Q: What does DFT-PBEsol give for BaSrPt in F-43m (remark: without LO-TO splitting)?
A: The highest zone-center phonon is 114 cm⁻¹.

Q: What does DFT-PBEsol give for Na3TaS4 in I-42m (remark: without LO-TO splitting)?
A: The highest zone-center phonon is 434 cm⁻¹.